Computed values

Compound	Case	Functional	Remark	¹⁷O quadrupole coupling C_Q (eQV_zz/h) [MHz]
InGaZnO4 in the amorphous state	O atom (bonded to 1 In and 2 Zn; 3.82 Å from the defect) at interstitial H (charge -1; as a hydroxyl; nearest metals Ga at 2.4 Å, Ga at 2.4 Å, Zn at 2.6 Å, Zn at 3.1 Å and Zn at 3.1 Å)	LAK on r²SCAN geometries	such values missed their lab check; a learned potential made the glass; metals trap two of the electrons, and in HSE06 such forms are almost never as stable as charge +1; includes a lasting rearrangement of the glass	2.80